First-principles data

Calculations on La5Ni2Ag (space group I4/mcm) with r2SCAN meta-GGA yield a crystal density of 6.94 g/cc.
With r2SCAN+rVV10, we obtain for K2SnAs2Se6 (space group P-3) a bulk elastic modulus of 29 GPa.
With r2SCAN meta-GGA, we obtain for FePt5Ag2 (space group I4/mmm) a bulk elastic modulus of 198 GPa.
With r2SCAN+rVV10, we obtain for Y5SiBi2 (space group Pnma) a formation enthalpy of -0.9 eV atom⁻¹.
Calculations on AuAlBr5 (space group C2/c) with r2SCAN+rVV10 yield an EFG Vzz (Al) of 2.63 ×10²¹ V/m², an EFG asymmetry parameter η at the Al site of 0.86, a size of the Al NMR quadrupolar coupling CQ of 9.32 MHz and a highest nuclear quadrupole resonance frequency of aluminum of 2.52 MHz.
Calculations on TiSnS3 (space group P21/m) with r2SCAN+rVV10 yield a real part ε1 of the complex permittivity for 633 nm light of 3.9 and an imaginary part of the dielectric function at 633 nm of 8.7.
With HSE06 hybrid DFT, we obtain for Bi2ZnCoO6 (space group R3) a maximum absolute local magnetic moment on O (atomic-sphere integration) of 0.18 μ_B.
With r2SCAN meta-GGA, we obtain for RbRh(SeO4)2 (space group R-3) an average volume per atom of 15 Å³/atom.
Calculations on Ba2SrAg2 (space group P4/mbm) with r2SCAN meta-GGA yield a real part ε1 of the complex permittivity for 633 nm light of -7.2 and an imaginary part of the dielectric function at 633 nm of 7.7.
With r2SCAN meta-GGA, we obtain for Sr4CuIn3 (space group Pmm2) a stiffness coefficient c11 of 30.7 GPa, a stiffness coefficient c12 of 22.5 GPa, a stiffness coefficient c13 of 16.9 GPa, a stiffness coefficient c22 of 62.6 GPa, a stiffness coefficient c23 of 14.3 GPa and a stiffness coefficient c33 of 44.4 GPa.
Calculations on C9H14CuF3O3S (space group P-1) with r2SCAN+rVV10 yield an electron m* at 15° relative to the c axis of 5.1 m₀, an effective electron mass at 8° to the [110] direction of 14 m₀ and a me* at 27° from the (100) plane normal of 29 m₀.
Calculations on UTa3O10 (space group Fddd) with r2SCAN+U shifted to the HSE06 gap yield a direct absorption edge (α = 1 μm⁻¹) of 4.93 eV, a computed onset–gap separation (E_onset − E_gap) of 1.67 eV, a direct absorption edge (α = 10 μm⁻¹) of 5.44 eV, a direct optical absorption coefficient α at λ = 589 nm of 0.00 per μm and a maximum theoretical PV efficiency for a 0.5-micrometer-thick absorber (direct absorption only) of 0.3 %.
With HSE06 hybrid DFT, we obtain for Tl2SrPuCl8 (space group P2/m) a computed min. direct gap of 1.00 eV.
Calculations on ScZr2Cu (space group I4/mmm) with r2SCAN meta-GGA yield a stiffness coefficient c11 of 139 GPa, a stiffness coefficient c12 of 69.2 GPa, a stiffness coefficient c13 of 73.9 GPa, a stiffness coefficient c33 of 119 GPa, a stiffness coefficient c44 of 59.4 GPa and a stiffness coefficient c66 of 55.7 GPa.
With r2SCAN meta-GGA, we obtain for BaCaTi2N4 (space group P4mm) an energy separation between the two highest valence bands of 0.00 eV.
With r2SCAN meta-GGA, we obtain for K3ThF8 (space group Pm-3m) a net spin moment with SOC of 0.99 μB per formula unit.
Calculations on MgTaRu2 (space group Fm-3m) with r2SCAN meta-GGA yield a DOS at the Fermi level of 0.70 per eV per atom.
With r2SCAN meta-GGA, we obtain for Na2Cu2PuS4 (space group C2/m) a shortest Cu–S bond length of 2.30 angstrom, a shortest Pu–S bond length of 2.70 angstrom and a shortest Na–S bond length of 2.91 angstrom.
Calculations on NiCu4Sn (space group Pmmn) with r2SCAN meta-GGA yield a density of states at the Fermi level with spin-orbit coupling of 0.43 per eV per atom.
Calculations on Ra2ThO4 (space group Pbam) with r2SCAN meta-GGA yield an effective mass of electrons of 0.50 m₀.
With r2SCAN meta-GGA, we obtain for VMnPtGa (space group F-43m) a plasma frequency ωp of 4.63 eV, a r.m.s. Fermi speed of 5.98 ×10⁵ m/s, a resistivity–mean free path product (ρλ) of 14.3 ×10⁻¹⁶ Ω m² and a spin polarization of the current of 75 %.
With r2SCAN+rVV10, we obtain for C12H22N6O10 (space group P-1) an average volume per atom of 9 Å³/atom.
Calculations on MgPd2In3 (space group Cmcm) with r2SCAN meta-GGA yield a hyperbolic bandwidth of 0.00 eV and a mean imaginary part of the interband dielectric function from 800 to 2500 nm of 48.
With r2SCAN meta-GGA, we obtain for C14 Laves phase TmTc2 a stiffness coefficient c11 of 211 GPa, a stiffness coefficient c12 of 194 GPa, a stiffness coefficient c13 of 150 GPa, a stiffness coefficient c33 of 256 GPa and a stiffness coefficient c44 of 13.1 GPa.